## CNNbTa [Pmm2, #25], (010) biaxial strain, ε = +1.2%
DFT-PBEsol results
N(E) within ~0.2 eV of E$_{F}$: 0.533 states/eV per atom
average Fermi velocity: 3.755 10⁵ m/s
energy relative to the unstrained structure: 7.194 meV atom⁻¹
mean in-plane stress (negative in compression): 8.478 GPa

## rocksalt InTe, at p = 3 GPa
PBE+D3 results
N(E) within ~0.2 eV of E$_{F}$: 0.440 states/eV per atom

## Ni3Ru4 [I4/mmm]
vdW-DF-C09 results
N(E) within ~0.2 eV of E$_{F}$: 1.282 states/eV per atom

## Ni-Hg-Ga compound Ni$_{3}$Hg$_{2}$Ga [P4/mmm, #123]
DFT-PBE results
N(E) within ~0.2 eV of E$_{F}$: 0.570 states/eV per atom

## rutile O$_{2}$W [P4$_{2}$/mnm, #136], (001) biaxial strain, ε = -3%
DFT (LDA) results
N(E) within ~0.2 eV of E$_{F}$: 0.292 states/eV per atom
energy relative to the unstrained structure: 45.27 meV atom⁻¹
mean in-plane stress (negative in compression): -21.78 GPa

## tin platinum telluride SnPtTe$_{4}$ [P$\bar{3}$m1, #164]
optB88-vdW results
N(E) within ~0.2 eV of E$_{F}$: 0.511 states/eV per atom

## silver copper germanide AgCu$_{2}$Ge [Pm, #6]
DFT-r2SCAN results
N(E) within ~0.2 eV of E$_{F}$: 0.255 states/eV per atom

## ordered Ta$_{1.5}$Nb$_{1.5}$C$_{2}$ [P3m1, #156]
rev-vdW-DF2 results
remark: doubtful: the average over energy may be far from the value at the Fermi level itself, and can even change the other way
N(E) within ~0.2 eV of E$_{F}$: 0.638 states/eV per atom

## GeLaPt$_{2}$Sn [Pmm2, #25]
DFT-PBEsol results
N(E) within ~0.2 eV of E$_{F}$: 0.550 states/eV per atom

## PtTl2 [I4/mcm]
DFT (LDA) results
remark: doubtful
N(E) within ~0.2 eV of E$_{F}$: 0.342 states/eV per atom

## BaGd [Pm-3m], +2% biaxial strain in the (001) plane, other dimensions held
DFT-PBE results
remark: doubtful
N(E) within ~0.2 eV of E$_{F}$: 2.564 states/eV per atom
spin polarisation of the electronic states near the Fermi level: -36.84 %

## Heusler Ru2TiSn [Fm-3m]
DFT (LDA) results
N(E) within ~0.2 eV of E$_{F}$: 0.125 states/eV per atom

## Th-In compound Th$_{2}$In [I4/mcm, #140]
DFT-PBEsol results
N(E) within ~0.2 eV of E$_{F}$: 0.999 states/eV per atom

## δ-WN [P-6m2]
DFT-PBE results
N(E) within ~0.2 eV of E$_{F}$: 0.530 states/eV per atom
average Fermi velocity: 6.909 10⁵ m/s
Hill shear modulus: 165.3 GPa
VRH Young's modulus: 432.5 GPa
C11: 646.0 GPa
C12: 189.5 GPa
measured: WN (phase not stated): Young's modulus = 390 GPa (single crystal)

## Co-Au-In-Sn compound CoAu$_{2}$InSn [P3m1, #156]
DFT-PBEsol results
N(E) within ~0.2 eV of E$_{F}$: 1.066 states/eV per atom
spin polarisation of the electronic states near the Fermi level: -62.91 %
maximum spin magnetic moment on a single atom: 1.571 Bohr magnetons

## chromium niobium carbide CrNbC$_{2}$ [P4/mmm, #123]
DFT-PBEsol results
N(E) within ~0.2 eV of E$_{F}$: 0.639 states/eV per atom
average Fermi velocity: 3.193 10⁵ m/s
spin polarisation of the electronic states near the Fermi level: 39.71 %
Hill shear modulus: 180.0 GPa
VRH Young's modulus: 443.6 GPa
C11: 520.2 GPa

## Al-Cu compound AlCu [P4/mmm, #123], (001) biaxial strain, ε = +1.5%
vdW-DF-cx results
N(E) within ~0.2 eV of E$_{F}$: 0.315 states/eV per atom
average Fermi velocity: 9.493 10⁵ m/s
mean in-plane stress (negative in compression): 2.146 GPa

## Ir3Al [Pm-3m], on the lattice of Ir3In
MS2 results
N(E) within ~0.2 eV of E$_{F}$: 1.149 states/eV per atom
average Fermi velocity: 3.048 10⁵ m/s

## ordered Ta$_{0.5}$Nb$_{0.5}$Rh$_{3}$ [P4/mmm, #123]
DFT-PBE results
N(E) within ~0.2 eV of E$_{F}$: 0.548 states/eV per atom

## gold copper oxide AuCuO$_{4}$ [Amm2, #38], at p = 2 GPa
vdW-DF-C09 results
N(E) within ~0.2 eV of E$_{F}$: 0.581 states/eV per atom

## Ca3NbCAs2 [P-6m2]
DFT-r2SCAN results
N(E) within ~0.2 eV of E$_{F}$: 0.560 states/eV per atom

## CdGe$_{2}$SiTe$_{5}$ [P3m1, #156], (0001) biaxial strain, ε = -1.6%
r2SCAN+rVV10 results
N(E) within ~0.2 eV of E$_{F}$: 0.516 states/eV per atom

## CrSSe [P3m1, #156]
SCAN results
N(E) within ~0.2 eV of E$_{F}$: 0.461 states/eV per atom
average Fermi velocity: 4.577 10⁵ m/s
spin polarisation of the electronic states near the Fermi level: 54.34 %
maximum spin magnetic moment on a single atom: 2.735 Bohr magnetons

## Ru-Co compound RuCo$_{2}$ [P$\bar{3}$m1, #164]
DFT-PBE results
remark: not the ground state
N(E) within ~0.2 eV of E$_{F}$: 1.405 states/eV per atom
average Fermi velocity: 3.328 10⁵ m/s
spin polarisation of the electronic states near the Fermi level: -23.39 %
maximum spin magnetic moment on a single atom: 1.429 Bohr magnetons

## KLaCrO4 [I4mm], with the lattice vectors of KLaMoO4
DFT-PBE results
N(E) within ~0.2 eV of E$_{F}$: 0.745 states/eV per atom
spin polarisation of the electronic states near the Fermi level: 100 %
maximum spin magnetic moment on a single atom: 1.951 Bohr magnetons

## tantalum tungsten sulfide TaWS$_{4}$ [P$\bar{6}$m2, #187], (0001) biaxial strain, ε = -1.5%
PBE+D3(BJ) results
N(E) within ~0.2 eV of E$_{F}$: 0.382 states/eV per atom
energy relative to the unstrained structure: 7.590 meV atom⁻¹
mean in-plane stress (negative in compression): -4.441 GPa

## B2 InPd, at p = 10 GPa
rSCAN results
N(E) within ~0.2 eV of E$_{F}$: 0.293 states/eV per atom
average Fermi velocity: 12.06 10⁵ m/s

## Fe-Co-Pd-Ni compound Fe$_{2}$CoPd$_{2}$Ni [Amm2, #38], +3% uniaxial deformation along [010], cell otherwise fixed
DFT-PBEsol results
N(E) within ~0.2 eV of E$_{F}$: 0.863 states/eV per atom
spin polarisation of the electronic states near the Fermi level: -65.27 %
maximum spin magnetic moment on a single atom: 3.026 Bohr magnetons

## AsGa$_{4}$N$_{2}$P [P3m1, #156], uniaxially strained by +0.75% along [0001]
DFT-PBE results
N(E) within ~0.2 eV of E$_{F}$: 0.080 states/eV per atom
energy relative to the unstrained structure: 0.566 meV atom⁻¹
uniaxial stress σ (positive in tension): 1.358 GPa

## SbTaBi2Cl2 [P-6m2]
PBE+D3(BJ) results
N(E) within ~0.2 eV of E$_{F}$: 0.455 states/eV per atom

## sudovikovite (PtSe$_{2}$)
rev-vdW-DF2 results
N(E) within ~0.2 eV of E$_{F}$: 0.249 states/eV per atom

## fcc Ag
DFT-r2SCAN results
N(E) within ~0.2 eV of E$_{F}$: 0.258 states/eV per atom
average Fermi velocity: 14.72 10⁵ m/s
Hill shear modulus: 29.42 GPa
VRH Young's modulus: 80.59 GPa
C11: 123.7 GPa
C12: 92.62 GPa
measured: shear modulus = 27 GPa (isotropic), Young's modulus = 82.7 GPa (isotropic), C11 = 119.9 GPa (single crystal, 293 K, isothermal), C12 = 93.7 GPa (single crystal, 300 K, adiabatic)